Simulation summary

Sc3S4 in Pm-3m, No. 221 was studied in r2SCAN, where its net moment equals 0.00 μB/atom.
Na4Hf3O7(O2) in P212121, No. 19 was studied in r²SCAN0, where its net moment equals 0.00 μB/atom.